Relaxed structures from a DFT study of CF adsorbed on bare cubic TaN(100), distorted

They can include metastable forms and reference structures, such as a clean host or a free molecule. Learned potentials proposed many of the starting structures, and made any amorphous part.

A slab (1 C, 1 F, 48 N and 48 Ta atoms), relaxed in rev-vdW-DF2 with the first 32 atoms held:
98
Lattice="12.4534 0 0 0 12.4534 0 0 0 22.0792" pbc="T T F"
N 0 0 5.018
N 3.113 0 5.018
N 6.226 0 5.018
N 9.339 0 5.018
Ta 1.557 1.557 5.018
Ta 4.67 1.557 5.018
Ta 7.783 1.557 5.018
Ta 10.897 1.557 5.018
N 0 3.113 5.018
N 3.113 3.113 5.018
N 6.226 3.113 5.018
N 9.339 3.113 5.018
Ta 1.557 4.67 5.018
Ta 4.67 4.67 5.018
Ta 7.783 4.67 5.018
Ta 10.897 4.67 5.018
N 0 6.226 5.018
N 3.113 6.226 5.018
N 6.226 6.226 5.018
N 9.339 6.226 5.018
Ta 1.557 7.783 5.018
Ta 4.67 7.783 5.018
Ta 7.783 7.783 5.018
Ta 10.897 7.783 5.018
N 0 9.339 5.018
N 3.113 9.339 5.018
N 6.226 9.339 5.018
N 9.339 9.339 5.018
Ta 1.557 10.897 5.018
Ta 4.67 10.897 5.018
Ta 7.783 10.897 5.018
Ta 10.897 10.897 5.018
N 1.561 1.732 7.149
N 4.645 4.841 7.129
N 10.907 4.847 7.139
Ta 9.19 6.229 7.147
N 4.642 7.613 7.135
N 10.893 7.627 7.142
N 1.592 7.973 7.143
Ta 0.129 0.001 7.247
Ta 2.941 0 7.172
N 4.649 1.378 7.158
N 10.887 1.397 7.151
N 7.807 1.73 7.173
Ta 3.276 3.097 7.162
Ta 9.48 3.13 7.163
N 1.563 4.489 7.153
N 7.778 4.517 7.154
Ta 0.148 6.228 7.215
Ta 2.912 6.218 7.158
N 7.777 7.938 7.154
Ta 9.472 9.342 7.16
Ta 3.293 9.37 7.169
N 1.574 10.726 7.156
N 7.786 10.731 7.174
N 4.663 11.088 7.151
N 10.89 11.061 7.17
Ta 9.199 12.448 7.154
Ta 6.334 0.008 7.269
Ta 6.102 3.127 7.257
Ta 12.35 3.128 7.281
Ta 6.333 6.227 7.326
Ta 6.099 9.323 7.259
Ta 12.354 9.348 7.26
Ta 10.998 4.603 9.246
Ta 1.466 7.839 9.249
Ta 10.996 7.865 9.247
Ta 1.471 1.524 9.261
Ta 7.682 1.462 9.282
Ta 4.758 1.553 9.269
Ta 10.956 1.611 9.26
Ta 4.695 4.686 9.253
N 9.466 6.23 9.319
Ta 4.684 7.763 9.259
Ta 10.984 10.822 9.279
Ta 1.461 10.881 9.271
Ta 4.741 10.896 9.265
Ta 7.682 10.997 9.284
N 3.121 3.068 9.397
N 9.335 3.127 9.413
Ta 1.501 4.634 9.44
Ta 7.729 4.739 9.377
N 3.059 6.251 9.357
Ta 7.726 7.722 9.377
N 9.333 9.332 9.41
N 3.112 9.371 9.446
N 3.084 12.446 9.44
N 9.343 12.451 9.426
N 12.431 6.245 9.534
N 6.268 3.116 9.616
N 6.266 9.343 9.618
N 12.406 12.446 9.638
N 0.009 3.058 9.683
N 0.023 9.353 9.799
N 6.166 12.452 9.768
C 5.999 6.229 10.053
N 7.22 6.232 10.702
F 1.651 4.698 11.358

A slab (1 C, 1 F, 48 N and 48 Ta atoms), relaxed in vdW-DF2 with the first 32 atoms held:
98
Lattice="12.7711 0 0 0 12.7711 0 0 0 22.6424" pbc="T T F"
N 0 0 5.146
N 3.193 0 5.146
N 6.385 0 5.146
N 9.578 0 5.146
Ta 1.596 1.596 5.146
Ta 4.789 1.596 5.146
Ta 7.981 1.596 5.146
Ta 11.175 1.596 5.146
N 0 3.193 5.146
N 3.193 3.193 5.146
N 6.385 3.193 5.146
N 9.578 3.193 5.146
Ta 1.596 4.789 5.146
Ta 4.789 4.789 5.146
Ta 7.981 4.789 5.146
Ta 11.175 4.789 5.146
N 0 6.385 5.146
N 3.193 6.385 5.146
N 6.385 6.385 5.146
N 9.578 6.385 5.146
Ta 1.596 7.981 5.146
Ta 4.789 7.981 5.146
Ta 7.981 7.981 5.146
Ta 11.175 7.981 5.146
N 0 9.578 5.146
N 3.193 9.578 5.146
N 6.385 9.578 5.146
N 9.578 9.578 5.146
Ta 1.596 11.175 5.146
Ta 4.789 11.175 5.146
Ta 7.981 11.175 5.146
Ta 11.175 11.175 5.146
N 4.738 1.387 7.33
N 11.12 1.525 7.332
N 1.664 1.792 7.325
Ta 9.633 3.367 7.342
N 7.852 4.678 7.301
N 4.78 4.96 7.336
N 4.765 7.77 7.33
N 11.145 7.895 7.326
N 8.024 8.037 7.313
N 1.683 8.187 7.334
Ta 9.648 9.703 7.328
N 1.657 11.015 7.335
N 4.754 11.341 7.339
Ta 9.508 12.643 7.325
Ta 0.185 0.039 7.41
Ta 2.96 0.015 7.374
N 8.042 1.702 7.358
Ta 3.429 3.171 7.359
Ta 6.206 3.166 7.416
N 1.635 4.62 7.359
N 11.324 4.916 7.352
Ta 9.544 6.211 7.357
Ta 0.215 6.418 7.359
Ta 2.97 6.382 7.356
Ta 6.219 9.53 7.433
Ta 3.453 9.571 7.365
N 7.902 11.014 7.413
N 11.265 11.332 7.382
Ta 12.762 3.21 7.541
Ta 12.738 9.601 7.504
Ta 6.438 12.758 7.517
Ta 6.466 6.385 7.63
Ta 7.839 1.442 9.546
Ta 4.943 1.479 9.548
Ta 11.292 1.736 9.536
N 3.159 6.387 9.548
N 9.723 6.411 9.525
Ta 1.445 8.136 9.539
Ta 11.323 8.111 9.507
Ta 1.439 1.734 9.566
N 3.194 3.165 9.58
N 9.597 3.213 9.607
Ta 11.357 4.665 9.567
Ta 4.882 4.873 9.553
Ta 4.862 7.881 9.562
N 9.597 9.547 9.601
N 3.182 9.608 9.602
Ta 11.317 11.022 9.57
Ta 1.448 11.076 9.552
Ta 4.936 11.268 9.555
Ta 7.834 11.332 9.592
N 3.198 12.761 9.581
N 9.552 12.767 9.6
Ta 7.916 4.895 9.682
N 0.007 6.401 9.718
Ta 7.9 7.891 9.668
N 12.716 0.009 9.779
N 6.448 3.18 9.803
Ta 1.513 4.701 9.768
N 6.451 9.579 9.834
N 6.36 0 10.298
N 12.711 3.114 10.297
N 0.012 9.592 10.296
C 6.171 6.381 10.502
N 7.442 6.401 11.05
F 1.732 4.84 11.698

A slab (1 C, 1 F, 48 N and 48 Ta atoms), relaxed in RPBE with the first 32 atoms held:
98
Lattice="12.5552 0 0 0 12.5552 0 0 0 22.2596" pbc="T T F"
N 0 0 5.059
N 3.139 0 5.059
N 6.277 0 5.059
N 9.416 0 5.059
Ta 1.569 1.569 5.059
Ta 4.708 1.569 5.059
Ta 7.846 1.569 5.059
Ta 10.986 1.569 5.059
N 0 3.139 5.059
N 3.139 3.139 5.059
N 6.277 3.139 5.059
N 9.416 3.139 5.059
Ta 1.569 4.708 5.059
Ta 4.708 4.708 5.059
Ta 7.846 4.708 5.059
Ta 10.986 4.708 5.059
N 0 6.277 5.059
N 3.139 6.277 5.059
N 6.277 6.277 5.059
N 9.416 6.277 5.059
Ta 1.569 7.846 5.059
Ta 4.708 7.846 5.059
Ta 7.846 7.846 5.059
Ta 10.986 7.846 5.059
N 0 9.416 5.059
N 3.139 9.416 5.059
N 6.277 9.416 5.059
N 9.416 9.416 5.059
Ta 1.569 10.986 5.059
Ta 4.708 10.986 5.059
Ta 7.846 10.986 5.059
Ta 10.986 10.986 5.059
Ta 2.945 0.01 7.238
N 4.67 1.387 7.206
N 10.969 1.412 7.205
N 7.878 1.746 7.237
N 1.57 1.756 7.192
Ta 3.311 3.122 7.225
Ta 9.552 3.167 7.218
N 1.58 4.524 7.216
N 7.835 4.555 7.211
N 4.685 4.88 7.18
N 11.005 4.893 7.191
Ta 2.929 6.262 7.22
Ta 9.274 6.274 7.204
N 4.682 7.669 7.183
N 10.982 7.69 7.198
N 1.626 8.035 7.189
N 7.844 8 7.208
Ta 3.339 9.441 7.233
Ta 9.55 9.418 7.211
N 1.609 10.816 7.199
N 7.857 10.815 7.234
N 4.676 11.183 7.198
N 10.972 11.155 7.231
Ta 9.271 12.549 7.202
Ta 0.13 0.001 7.293
Ta 6.363 0.006 7.301
Ta 6.149 3.148 7.302
Ta 12.46 3.162 7.34
Ta 0.157 6.282 7.26
Ta 6.148 9.401 7.306
Ta 12.474 9.429 7.292
Ta 6.387 6.277 7.388
Ta 4.816 1.519 9.334
Ta 1.477 1.558 9.318
Ta 11.051 1.644 9.322
Ta 11.095 4.631 9.308
Ta 4.747 4.741 9.318
Ta 4.737 7.809 9.323
Ta 1.454 7.947 9.314
Ta 11.116 7.949 9.314
Ta 1.453 10.92 9.336
Ta 4.803 11.03 9.331
Ta 7.713 1.455 9.352
N 3.079 6.305 9.424
N 9.548 6.285 9.391
Ta 7.78 7.772 9.45
Ta 11.106 10.875 9.351
Ta 7.718 11.113 9.352
N 9.403 0.003 9.492
N 3.157 3.092 9.468
N 9.418 3.155 9.496
Ta 1.493 4.651 9.531
Ta 7.774 4.785 9.452
N 3.149 9.448 9.522
N 9.426 9.404 9.482
N 3.103 12.547 9.518
N 12.542 6.297 9.601
N 6.317 3.134 9.688
N 6.324 9.426 9.687
N 12.506 12.546 9.696
N 12.549 3.072 9.816
N 0.016 9.427 10.018
N 6.226 12.553 9.982
C 6.056 6.28 10.15
N 7.286 6.283 10.803
F 1.659 4.725 11.463

A slab (48 N and 48 Ta atoms), relaxed in vdW-DF2 with the first 32 atoms held:
96
Lattice="12.7711 0 0 0 12.7711 0 0 0 22.6424" pbc="T T F"
N 0 0 5.146
N 3.193 0 5.146
N 6.385 0 5.146
N 9.578 0 5.146
Ta 1.596 1.596 5.146
Ta 4.789 1.596 5.146
Ta 7.981 1.596 5.146
Ta 11.175 1.596 5.146
N 0 3.193 5.146
N 3.193 3.193 5.146
N 6.385 3.193 5.146
N 9.578 3.193 5.146
Ta 1.596 4.789 5.146
Ta 4.789 4.789 5.146
Ta 7.981 4.789 5.146
Ta 11.175 4.789 5.146
N 0 6.385 5.146
N 3.193 6.385 5.146
N 6.385 6.385 5.146
N 9.578 6.385 5.146
Ta 1.596 7.981 5.146
Ta 4.789 7.981 5.146
Ta 7.981 7.981 5.146
Ta 11.175 7.981 5.146
N 0 9.578 5.146
N 3.193 9.578 5.146
N 6.385 9.578 5.146
N 9.578 9.578 5.146
Ta 1.596 11.175 5.146
Ta 4.789 11.175 5.146
Ta 7.981 11.175 5.146
Ta 11.175 11.175 5.146
Ta 0.136 0 7.324
N 4.848 1.404 7.321
N 7.925 1.787 7.321
Ta 12.638 3.199 7.325
N 7.924 4.598 7.32
N 4.845 4.979 7.321
Ta 0.127 6.385 7.326
N 4.846 7.791 7.321
N 7.923 8.174 7.32
Ta 12.638 9.572 7.325
N 7.926 10.983 7.321
N 4.845 11.366 7.32
Ta 6.628 -0.001 7.377
Ta 9.419 0 7.407
N 11.19 1.431 7.38
N 1.581 1.768 7.383
Ta 3.352 3.193 7.408
Ta 6.143 3.192 7.377
N 1.587 4.624 7.382
N 11.181 4.958 7.385
Ta 6.625 6.385 7.377
Ta 9.416 6.386 7.409
N 11.183 7.812 7.385
N 1.585 8.146 7.382
Ta 3.352 9.578 7.408
Ta 6.144 9.578 7.376
N 1.581 11.003 7.383
N 11.19 11.341 7.379
Ta 3.117 0 7.48
Ta 9.652 3.194 7.484
Ta 3.118 6.385 7.487
Ta 9.653 9.577 7.483
Ta 4.645 1.488 9.531
Ta 8.126 1.705 9.531
Ta 8.123 4.682 9.531
Ta 4.644 4.897 9.534
Ta 4.644 7.873 9.533
Ta 8.122 8.088 9.531
Ta 8.125 11.067 9.53
Ta 4.645 11.282 9.53
N 0.05 0 9.6
N 6.402 0 9.591
Ta 1.747 1.452 9.557
Ta 11.025 1.743 9.556
N 6.368 3.191 9.592
N 12.722 3.195 9.602
Ta 11.023 4.646 9.56
Ta 1.743 4.933 9.561
N 0.046 6.386 9.604
N 6.401 6.385 9.594
Ta 1.744 7.837 9.559
Ta 11.022 8.125 9.56
N 6.368 9.579 9.592
N 12.721 9.576 9.601
Ta 11.024 11.028 9.556
Ta 1.746 11.32 9.558
N 9.616 0 9.796
N 3.156 3.193 9.8
N 9.612 6.385 9.802
N 3.155 9.578 9.798
N 3.219 0 10.278
N 9.55 3.193 10.278
N 3.217 6.385 10.28
N 9.55 9.579 10.275

A slab (48 N and 48 Ta atoms), relaxed in RPBE with the first 32 atoms held:
96
Lattice="12.5552 0 0 0 12.5552 0 0 0 22.2596" pbc="T T F"
N 0 0 5.059
N 3.139 0 5.059
N 6.277 0 5.059
N 9.416 0 5.059
Ta 1.569 1.569 5.059
Ta 4.708 1.569 5.059
Ta 7.846 1.569 5.059
Ta 10.986 1.569 5.059
N 0 3.139 5.059
N 3.139 3.139 5.059
N 6.277 3.139 5.059
N 9.416 3.139 5.059
Ta 1.569 4.708 5.059
Ta 4.708 4.708 5.059
Ta 7.846 4.708 5.059
Ta 10.986 4.708 5.059
N 0 6.277 5.059
N 3.139 6.277 5.059
N 6.277 6.277 5.059
N 9.416 6.277 5.059
Ta 1.569 7.846 5.059
Ta 4.708 7.846 5.059
Ta 7.846 7.846 5.059
Ta 10.986 7.846 5.059
N 0 9.416 5.059
N 3.139 9.416 5.059
N 6.277 9.416 5.059
N 9.416 9.416 5.059
Ta 1.569 10.986 5.059
Ta 4.708 10.986 5.059
Ta 7.846 10.986 5.059
Ta 10.986 10.986 5.059
Ta 0.138 0 7.209
N 4.749 1.386 7.191
N 10.998 1.398 7.227
N 1.556 1.742 7.227
N 7.804 1.752 7.191
Ta 12.416 3.14 7.209
N 1.556 4.537 7.228
N 7.803 4.525 7.192
N 4.748 4.891 7.192
N 10.997 4.88 7.228
Ta 0.137 6.277 7.209
N 4.748 7.664 7.192
N 10.997 7.675 7.228
N 1.556 8.017 7.228
N 7.803 8.03 7.192
Ta 12.416 9.415 7.209
N 1.555 10.813 7.227
N 7.804 10.802 7.191
N 4.749 11.169 7.191
N 10.998 11.156 7.227
Ta 3.051 0 7.293
Ta 6.48 -0.001 7.251
Ta 9.28 -0.001 7.279
Ta 3.274 3.139 7.279
Ta 6.073 3.139 7.251
Ta 9.501 3.139 7.294
Ta 3.053 6.277 7.295
Ta 6.48 6.277 7.25
Ta 9.279 6.277 7.279
Ta 3.274 9.416 7.279
Ta 6.073 9.416 7.251
Ta 9.502 9.415 7.294
Ta 1.697 1.456 9.345
Ta 4.594 1.494 9.33
Ta 7.956 1.643 9.33
Ta 10.855 1.683 9.345
Ta 7.958 4.635 9.33
Ta 10.857 4.594 9.345
Ta 1.697 4.822 9.345
Ta 4.598 4.78 9.33
Ta 1.698 7.733 9.345
Ta 4.597 7.775 9.33
Ta 7.958 7.92 9.33
Ta 10.856 7.96 9.345
Ta 7.955 10.912 9.33
Ta 10.855 10.871 9.345
Ta 1.697 11.1 9.345
Ta 4.594 11.061 9.33
N 0.018 0 9.477
N 6.314 0 9.499
N 6.237 3.139 9.501
N 12.535 3.139 9.475
N 0.018 6.277 9.479
N 6.316 6.277 9.499
N 6.237 9.416 9.501
N 12.534 9.416 9.475
N 9.44 0 9.668
N 3.111 3.139 9.667
N 9.44 6.277 9.667
N 3.111 9.416 9.667
N 3.165 0 10.016
N 9.386 3.139 10.013
N 3.169 6.277 10.008
N 9.386 9.416 10.012
